| Formula | Space group | Functional | Remark | Result |
|---|---|---|---|---|
| YPdP | No. 187 | PET-OMat-S (machine-learned potential) | - | elastic stiffness c44 49.57 GPa; VRH Poisson's ratio 0.310; polycrystalline longitudinal sound velocity 5.249 km/s; transverse wave speed c_T in a polycrystalline solid 2.756 km/s; Debye temperature Θ_D from the average sound velocity 343.6 K |
| Cd5Li4 | No. 139 | GAM | - | cell volume per atom 21.3 Å³/atom |
| MoAl12 | No. 204 | HSE06 | - | electronic density of states near the Fermi level (within about 0.4 eV) 0.249 states/eV per atom |
| Au9CuAg2 | No. 65 | r2SCAN | - | electronic density of states near the Fermi level (within about 0.4 eV) 0.262 states/eV per atom |
| InGaNSb | No. 156 | LDA | without LO-TO splitting | highest Γ-point phonon frequency 548 1/cm |
| K2AgCuTe2 | No. 187 | SevenNet-0 (machine-learned potential) | - | E_form -0.63 eV/atom |
| FeCo3 | No. 221 | EAM (force field) | - | cell volume per atom 11.3 Å³/atom |
| CaCoNiPb2 | No. 131 | HSE12 | - | electronic density of states near the Fermi level (within about 0.2 eV) 0.375 states/eV per atom; spin polarization P close to the Fermi level -0.50 %; maximum local spin moment 1.979 μ_B |